{"formula": "YB6", "sg": "Pm-3m, cubic", "case": "potassium-on-yttrium substitution (K_{Y}), 1 in 4", "xc": "N12", "remark": "doubtful", "substitution energy E_sub [eV]": 1.51}
{"formula": "Ag2InGaSe2Te2 (1 0 0) surface", "sg": "C2, monoclinic", "case": "6.2 Å film", "xc": "r2SCAN", "remark": "doubtful: the cells may differ in a second way, such as a distortion that only some of them made, so their differences needn't come from the stated change", "surface energy per unit area [J/m2]": 0.50}
{"formula": "VMo4GeSi2", "sg": "I4/mcm", "xc": "PBEsol", "D(E) averaged from about 0.4 eV below to about 0.4 eV above EF [states/eV per atom]": 0.595, "G_Hill [GPa]": 123.2, "polycrystalline Young's modulus (Hill) [GPa]": 315.6, "second-order elastic constant C11 [GPa]": 414.9, "second-order elastic constant C12 [GPa]": 175.6, "second-order elastic constant C13 [GPa]": 145.9}
{"formula": "Fr3Cu3As2", "sg": "R-3m, rhombohedral", "case": "tin-on-arsenic substitution (Sn_{As}), 1 in 8", "xc": "MVS", "M_tot per cell [Bohr magnetons]": 0.997, "maximum site-projected spin moment [Bohr magnetons]": 0.155}
{"formula": "AlB2N3", "case": "oxygen-on-nitrogen substitution (O_{N}) in a sheet, 8.33% O", "xc": "PBEsol", "remark": "doubtful", "work function φ [eV]": 2.19}
{"formula": "Mo4Al3", "sg": "I4/mmm, tetragonal", "xc": "AM05", "D(E) averaged from about 0.4 eV below to about 0.4 eV above EF [states/eV per atom]": 0.545}
{"formula": "CsHgInCl6 (11-20) surface", "sg": "P312, trigonal", "case": "10.1 Å film", "xc": "HSE06", "EA [eV]": 4.02}
{"formula": "SrBe2PAs", "sg": "I4mm", "case": "neutral As vacancy, 25-atom cell, from the pure elements", "xc": "PET-OMat-S+D3(BJ) (machine-learned potential)", "E_f [eV]": 2.73}